First-principles data

ZnAgSc₂ (Pmma, orthorhombic)
functional: r2SCAN meta-GGA
E_form: -0.35 eV/atom

V5Mn3 (P4/mmm)
functional: PET-OMat-S (machine-learned potential)
E_form: -0.26 eV/atom

Al₂SnC (R3̄m, rhombohedral)
functional: RPA@r2SCAN
E_form: -0.05 eV/atom

Tl4CdHgTe4 (P2/m)
functional: DFT (PBEsol)
E_form: -0.14 eV/atom

BePb₄S₄Te (I4/m, tetragonal)
functional: DFT (PBEsol)
E_form: -0.40 eV/atom

Nb2V2Pt (P2/m)
functional: r2SCAN meta-GGA
E_form: -0.21 eV/atom

GaNiCoTa (F4̄3m, cubic)
functional: PET-OMat-S (machine-learned potential)
E_form: -0.31 eV/atom

NiCu₃Ta₁₂ (I4/mmm, tetragonal)
functional: r2SCAN meta-GGA
E_form: 0.07 eV/atom

MgCdB4 (Cm)
functional: DFT (PBEsol)
E_form: 0.19 eV/atom

Al₃Ni₄MgCa₂ (P4̄m2, tetragonal)
functional: DFT-LDA
remark: doubtful: it includes the strain energy of another functional's geometry
E_form: -0.34 eV/atom

Cd₄Se₂STe (I4̄2m, tetragonal)
functional: PET-OMat-S (machine-learned potential)
E_form: -0.58 eV/atom

GeAsS3 (C2/m)
functional: rev-vdW-DF2
E_form: -0.29 eV/atom

YBrClI (P1̄, triclinic)
functional: MS1
remark: doubtful: it includes the strain energy of another functional's geometry
E_form: -1.98 eV/atom

TiCaP₂O₈ (C2/m, monoclinic)
functional: DFT (PBEsol)
E_form: -2.78 eV/atom

TaRuPb₂O₆ (P4/mmm, tetragonal)
functional: DFT-LDA
remark: doubtful
E_form: -2.11 eV/atom

ScTi3Bi2P2 (P3m1)
functional: DFT-LDA
E_form: -0.94 eV/atom